Computed values

- monoclinic ZrTiTe₃ (P2₁/m, monoclinic): DFT (r2SCAN) avg. distance from Zr to its 6 NNs 2.937 Å